Formula, Theory, Remark, Result
In/Al2O3 gate stack, r²SCAN, a learned potential made the glass; this method failed a lab check: effective work function on HfO₂, effective work function 3.870 eV
Pt5Ga3/3C-SiC(001) interface, r²SCAN, -, specific interface energy γi 0.51 J/m^2
Fm-3m GeTe(100) on R-3m KHoS2(10-14), r2SCAN+rVV10 with HSE06 band edges, 4f levels left out, valence-band edge of the film above that of the substrate 2.24 eV; conduction-band edge of the film above that of the substrate -0.66 eV
Au(001) on C-ended WC(0001) (tungsten carbide structure), r2SCAN+rVV10, -, interfacial cleavage energy 2.70 J/m^2; metal–substrate work of adhesion Wa (not exceeding 2σ_metal) 2.70 J/m^2; interface distance d_int 1.64 angstrom
Al2O3/GaSb stack, dielectric-dependent PBE0, a learned potential made the glass; this method failed its lab check, calculated band-gap energy of the gate insulator 7.250 eV
R-3m Bi2Te2Se(0001) on Pnma CuSbS2(100), r2SCAN+rVV10, -, work of separation (WoS) 0.27 J/m^2; minimum interfacial distance 3.47 angstrom; interface dipole potential step ΔV -0.13 eV
"AlxGa1−xP (x = 0.5)–GaAs1−xPx (x = 0.9375) heterointerface, coherently strained to (001)-oriented Al0.5Ga0.5P", HSE06+SOC, -, conduction-band edge of the second layer above that of the first layer 0.300 eV; valence-band edge of the first layer above that of the second layer -0.352 eV; calculated band gap Eg of the first layer 2.233 eV; calculated band gap Eg of the second layer 2.181 eV
Pnma SrCO3(001) on P-4m2 AlGaAs2(112) [zincblende (110)], r2SCAN+rVV10 with HSE06 band edges, -, valence-band edge of the film above that of the substrate -2.53 eV; conduction-band edge of the film above that of the substrate 2.12 eV
P6/mmm ZrB2(0001) on I-42m Cu2CdSiTe4(103), r2SCAN+rVV10, -, minimum interfacial distance 2.69 angstrom; interface dipole potential step ΔV 0.03 eV
cubic Mg2Sn(111)/MoSi2-type OsAl2(101) junction, r2SCAN+rVV10, -, work of separation (WoS) 1.86 J/m^2; minimum interfacial distance 2.63 angstrom; interface dipole potential step ΔV -1.34 eV
RhSn2 on InAlP2(110), r2SCAN with HSE06 band edges, this method failed its lab check, electron barrier height 1.12 eV; hole barrier height 1.11 eV
hexagonal Li3P(0001)/β-TeO3(01-12) junction, r2SCAN+rVV10, -, work of separation (WoS) 3.63 J/m^2; minimum interfacial distance 1.66 angstrom; interface dipole potential step ΔV -4.80 eV
Fm-3m NdSe(100) on Pnma FeB(110), r2SCAN+rVV10, -, work of separation (WoS) 2.42 J/m^2; minimum interfacial distance 2.57 angstrom; Φ(film) − Φ(substrate) -1.88 eV
film of cubic PbS(100) on cubic ZnFe2O4(100), r2SCAN+rVV10 with HSE06 band edges, -, valence-band edge of the film above that of the substrate 2.11 eV
Zn(0001) on top of InTaO4(010) (wolframite type), r2SCAN+rVV10, this method failed a lab check: a work of adhesion's change between two substrates, interfacial cleavage energy 0.75 J/m^2; metal–substrate work of adhesion Wa (not exceeding 2σ_metal) 0.75 J/m^2; wetting angle 73 deg
Pb3Co/Al2O3 gate stack, r²SCAN, a learned potential made the glass, "Φm,vac (separated metal slab) 3.876 eV; unrelaxed interfacial separation energy per unit area 0.266 J/m^2"
ScCu2Ga on O-terminated diamond(001), r2SCAN with HSE06 band edges, this method failed its lab check, electron barrier height 3.10 eV; hole barrier height 2.20 eV
W(110) on top of HfO2(111) (baddeleyite structure), r2SCAN+rVV10 with HSE06 band edges, -, electron barrier height 1.82 eV
amorphous B0.9Y0.1O0.91N0.39 on GaN, r2SCAN with hybrid band edges, a learned potential made the glass, valence-edge offset (barrier for holes) 0.292 eV
Al(111) on top of MoO2(−101) (tugarinovite type), r2SCAN+rVV10, -, interface distance d_int 1.40 angstrom
Imma NiFe2O4(011) [spinel (111)] on P63/mmc Al5C3N(0001), r2SCAN+rVV10, -, work of separation (WoS) 1.95 J/m^2; minimum interfacial distance 1.81 angstrom; interface dipole potential step ΔV 1.85 eV
cubic ScAl3(110)/delafossite PtCoO2(01-12) junction, r2SCAN+rVV10, -, work of separation (WoS) 2.84 J/m^2; minimum interfacial distance 2.02 angstrom; Φ(film) − Φ(substrate) -1.49 eV
Al3Ca/HfO2 gate stack, r2SCAN with HSE06 band edges, a learned potential made the glass; doubtful, hole barrier height 4.643 eV
F-43m GaAs(110) on P63/mmc Al5C3N(0001), r2SCAN+rVV10, -, work of separation (WoS) 0.42 J/m^2; minimum interfacial distance 2.21 angstrom; interface dipole potential step ΔV 0.60 eV
Nb(110) on Ru-ended RuSi(111) (caesium chloride structure), r2SCAN+rVV10, this method failed its lab check, interfacial cleavage energy 4.36 J/m^2; metal–substrate work of adhesion Wa (not exceeding 2σ_metal) 4.36 J/m^2; wetting angle 41 deg
D8m W5Si3(110)/tetragonal AlInAs2(100) [zincblende (110)] junction, r2SCAN+rVV10, this method failed a lab check: work of separation, work of separation (WoS) 2.36 J/m^2
"β-(AlxIn1−x)2O3 (x = 0.75)–β-Al1.5In0.25Ga0.25O3 heterointerface, coherently strained to (001)-oriented β-Al1.5In0.25Ga0.25O3", a dielectric-dependent hybrid+SOC, this method failed a lab check: barrier for holes, valence-band edge of the first layer above that of the second layer 0.096 eV
LaAl0.25Sc0.75O3/CaSnO3 on SrTiO3(001), a dielectric-dependent hybrid+SOC, -, valence-band edge of the first layer above that of the second layer 0.881 eV; calculated band gap Eg of the first layer 6.288 eV; calculated band gap Eg of the second layer 5.189 eV
ScPt/6H-SiC(0001) interface, r²SCAN, -, specific interface energy γi 1.62 J/m^2
monoclinic ZrO2(110)/cubic Ir(100) junction, r2SCAN+rVV10, this method missed its lab check, optical dielectric constant of the film along the surface normal 5.00
Zn(0001) on top of HfSiO4(101) (zircon type), r2SCAN+rVV10 with HSE06 band edges, -, electron barrier height 3.09 eV
Y3Si/HfO2 gate stack, r²SCAN, a learned potential made the glass; this method failed a lab check: effective work function on HfO₂, effective work function 3.291 eV